Calculated properties

Compound; Symmetry; Case; Functional; Remark; Surface energy γ [J m⁻²]
monoclinic CaBi2O4 (001) surface; C2/m, No. 12; 6.1 Å film; r2SCAN+rVV10; -; 0.38
rhombohedral bismuth(III) selenide (0001) surface; R-3c, No. 167; 13.0 Å film; r2SCAN; -; 0.29
orthorhombic MgPb2SSe2 (100) surface; Imm2, No. 44; 6.1 Å film; r2SCAN; -; 0.73
Ta6Mo; I4/mmm; (001) surface, 11.5 Å film; r2SCAN+SOC; doubtful: it includes the strain energy of another functional's geometry; 2.82
tetragonal Zr4NbZn5 (110) surface; P4/mmm, No. 123; 4.8 Å film; PET-MAD-S 1.6 (machine-learned potential); -; 1.83
tetragonal Hf2PdGe2 (100) surface; P4/mbm, No. 127; 6.5 Å film; mBEEF; doubtful: it includes the strain energy of another functional's geometry; 1.83
orthorhombic LaSeCl (100) surface; Pnma, No. 62; 11.3 Å film; r2SCAN+SOC; doubtful: it includes the strain energy of another functional's geometry; 0.71
monoclinic ordered GeS0.5Te0.5 (010) surface; P21/m, No. 11; 4.0 Å film; LDA; doubtful: it includes the strain energy of another functional's geometry; 0.33